{"compound": "monoclinic HfZr2TiO8", "space_group": "P2, #3", "system": "P2 ordering, 25% unlike pairs", "method": "r2SCAN", "energy difference ΔE with respect to the C222 arrangement having 100% dissimilar-atom pairs [meV atom⁻¹]": 0.381}